Calculated properties

[r2SCAN meta-GGA] RuIrZnGa [F-43m, no. 216], 99Ru nuclear gamma resonance (NGR) spectrum: isomeric shift of ruthenium referred to Ru metal = -0.65 mm/s, nuclear quadrupole coupling constant of ruthenium = 0.00 mm/s
[r2SCAN meta-GGA] La2RuIn3 [P63/mmc], 99Ru Mössbauer spectrum: isomeric shift of ruthenium referred to Ru metal = -0.56 mm/s, nuclear quadrupole coupling constant of ruthenium = 0.33 mm/s, EFG tensor eigenvalue Vzz for Ru = 4.28 ×10²¹ V/m², ηQ(Ru) = 0.00
[r2SCAN meta-GGA] Ca2RuRh3Si4 [P-4m2, no. 115], 99Ru nuclear gamma resonance (NGR) spectrum: isomeric shift of ruthenium referred to Ru metal = -0.32 mm/s, nuclear quadrupole coupling constant of ruthenium = 0.34 mm/s, EFG tensor eigenvalue Vzz for Ru = 4.36 ×10²¹ V/m², ηQ(Ru) = 0.00
[r2SCAN meta-GGA] La4RuRh [C2/c, no. 15], 99Ru nuclear gamma resonance (NGR) spectrum: isomeric shift of ruthenium referred to Ru metal = 0.27 mm/s, nuclear quadrupole coupling constant of ruthenium = 0.32 mm/s, EFG tensor eigenvalue Vzz for Ru = 4.18 ×10²¹ V/m², ηQ(Ru) = 0.25
[r2SCAN meta-GGA] Hf3TcRu2 [P4/mmm, no. 123], 99Ru nuclear gamma resonance (NGR) spectrum: isomeric shift of ruthenium referred to Ru metal = -0.10 mm/s, nuclear quadrupole coupling constant of ruthenium = -0.15 mm/s, EFG tensor eigenvalue Vzz for Ru = -1.97 ×10²¹ V/m², ηQ(Ru) = 0.00
[r2SCAN+rVV10] CsMgRuCl6 [P312], 99Ru Mössbauer spectrum: isomeric shift of ruthenium referred to Ru metal = -0.66 mm/s, nuclear quadrupole coupling constant of ruthenium = 1.29 mm/s, EFG tensor eigenvalue Vzz for Ru = 16.6 ×10²¹ V/m², ηQ(Ru) = 0.81
[r2SCAN meta-GGA] Y3Ru2Al9 [Immm], 99Ru Mössbauer spectrum: isomeric shift of ruthenium referred to Ru metal = -0.38 mm/s, nuclear quadrupole coupling constant of ruthenium = -0.38 mm/s, EFG tensor eigenvalue Vzz for Ru = -4.84 ×10²¹ V/m², ηQ(Ru) = 0.75
[r2SCAN meta-GGA] La2Mg3Ru2 [C2/m, no. 12], 99Ru nuclear gamma resonance (NGR) spectrum: isomeric shift of ruthenium referred to Ru metal = 0.12 mm/s, nuclear quadrupole coupling constant of ruthenium = 0.35 mm/s, EFG tensor eigenvalue Vzz for Ru = 4.58 ×10²¹ V/m², ηQ(Ru) = 0.17
[r2SCAN meta-GGA] TaRuIrZn [F-43m], 99Ru Mössbauer spectrum: isomeric shift of ruthenium referred to Ru metal = -0.39 mm/s, nuclear quadrupole coupling constant of ruthenium = 0.00 mm/s
[r2SCAN meta-GGA] Ta2MnRu [P4/mmm], 99Ru Mössbauer spectrum: isomeric shift of ruthenium referred to Ru metal = 0.11 mm/s, nuclear quadrupole coupling constant of ruthenium = 0.29 mm/s, EFG tensor eigenvalue Vzz for Ru = 3.78 ×10²¹ V/m², ηQ(Ru) = 0.00
[r2SCAN meta-GGA] Ni5RuPt4 [P4/mmm, no. 123], 99Ru nuclear gamma resonance (NGR) spectrum: isomeric shift of ruthenium referred to Ru metal = -0.02 mm/s, nuclear quadrupole coupling constant of ruthenium = 0.02 mm/s, EFG tensor eigenvalue Vzz for Ru = 0.26 ×10²¹ V/m², ηQ(Ru) = 0.00
[r2SCAN meta-GGA] Ca2RuRhSi2 [P-4m2], 99Ru Mössbauer spectrum: isomeric shift of ruthenium referred to Ru metal = -0.31 mm/s, nuclear quadrupole coupling constant of ruthenium = 0.35 mm/s, EFG tensor eigenvalue Vzz for Ru = 4.56 ×10²¹ V/m², ηQ(Ru) = 0.00